Computed values

We ran DSH on Br6InNaSr2 [No. 146] and found that its calculated widest gap near the Fermi level is 5.347 eV and its calculated gap between filled and empty levels is 5.347 eV.
When CdZn2S3 [R3m] is calculated with hybrid DFT (HSE06), the calculated widest gap near the Fermi level is 2.656 eV and the calculated gap between filled and empty levels is 2.656 eV.
We ran DFT-PBEsol on a neutral Se monovacancy (V(Se)) (site 1 of 3) in Ag2SSe3SiSr [No. 1] (periodic cell with 32 atoms) and found that its calculated widest gap near the Fermi level is 0.947 eV and its calculated gap between filled and empty levels is 0.947 eV.
When a substitutional S impurity at the O site (S(O)) (next to 2 Cu) in CuO3Y [No. 57] (substituted fraction x = 1/24) is calculated with DFT-PBEsol, the calculated widest gap near the Fermi level is 0.849 eV and the calculated gap between filled and empty levels is 0.849 eV.